Simulation summary

Calculations on Lu substituting for Y in delafossite YCuO2 in R-3m (1 in 7) with r²SCAN yield a ΔE_sub of 0.2 eV.
Calculations on S on the As site (site 2 of 2) in ordered InP0.4As0.6 in F222 (1 in every 9 substituted) with PBEsol yield a ΔE_sub of 0.0 eV.
Calculations on S on the B site in Ir3TbB2 in P6/mmm (1 in every 12 substituted) with PBEsol yield a ΔE_sub of 1.2 eV.
Calculations on In on the Al site in AlGa5P2Sb4 in P3m1 (1 in every 4 substituted) with r²SCAN yield a ΔE_sub of 0.4 eV.
Calculations on Pd on the Rh site in Ga5RhSc in P4/mmm (1 in every 4 substituted) with r²SCAN yield a ΔE_sub of 0.6 eV.
Calculations on Ni substituting for Si in SrRhCoSi2 in I-4m2 (1 in 10) with r²SCAN yield a ΔE_sub of 2.2 eV.
Calculations on Cd on the Al site in Al2PtHf6 in P-62m (1 in every 6 substituted) with PET-OMat-S (machine-learned potential) yield a ΔE_sub of 1.2 eV.
With r²SCAN, we obtain for Cr substituting for Si in Mg2SiO4 in P-3m1 (1 in 6) (remark: doubtful) a ΔE_sub of 3.4 eV.